{"compound": "RuCo2NiSi8", "space_group": "C2/m", "method": "SevenNet-0 (machine-learned potential)", "volume [Å³ per atom]": 13.6}
{"compound": "calcia", "lab value": "CaO (phase not stated): electron mass = 0.68 m_e (700 to 800 K, polaron, Hall mobility)", "method": "r2SCAN meta-GGA", "electron effective mass [electron masses]": 0.57}
{"compound": "TaMn2 Laves phase", "method": "DFT-LDA", "density of states within about 0.4 eV of the Fermi level [states/eV per atom]": 1.394, "largest spin moment on one atom [μB]": 0.000}
{"compound": "CoNiAl2", "space_group": "Pmmm", "method": "DFT (PBE)", "magnetic moment [μB per atom]": 0.14}
{"compound": "MoIrAgCu", "space_group": "P3m1", "method": "MACE-MPA-0 (machine-learned potential)", "formation energy [eV per atom]": 0.10}
{"compound": "ordered Sr0.5Ca0.5O", "space_group": "R-3m", "method": "DFT-LDA", "lowest optical phonon at the zone centre (negative if imaginary) [cm⁻¹]": 151.1}
{"compound": "Mo2SSe2Te", "space_group": "P3m1", "system": "-2.25% uniaxial strain along [0001], other dimensions held", "method": "B3LYP", "theoretical band gap [eV]": 1.14}
{"compound": "ordered Sn0.5Ge0.5O2", "space_group": "P2_1/c", "system": "biaxially strained by +1% in the (001) plane, cell otherwise fixed", "method": "rigid-ion Morse (force field)", "energy relative to the unstrained cell [meV/atom]": 3.677, "mean in-plane stress, positive in tension [GPa]": 5.391}